We ran ωB97M-V/SMD//B3LYP-D4 on the second transition state in the aqueous cleavage of the Ge-N bond of GeF3-NHGe(OH)3 (a cluster model of the oxidised surface of a nitride of Ge) by HF with H3O⁺ (3 further explicit waters, etchant at 1 mol/L, its parts already together, associative path; at this point: 3 H transfers) and found that its WBI of the Ge–N bond to the leaving group is 0.72, its net atomic charge of the germanium centre from intrinsic atomic orbitals is 1.85 e and its leaving-nitrogen IAO charge is -1.04 e.
When the second intermediate in the aqueous cleavage of the Ge-N bond of GeF3-NHGe(OH)3 (a cluster model of the oxidised surface of a nitride of Ge) by water (3 further explicit waters, in pure water, associative path; at this point: adduct) is calculated with ωB97M-V/SMD//B3LYP-D4, the WBI of the Ge–N bond to the leaving group is 0.81, the net atomic charge of the germanium centre from intrinsic atomic orbitals is 1.81 e, the leaving-nitrogen IAO charge is -1.09 e and the Wiberg bond order (WBO) of the new germanium–oxygen bond is 0.71.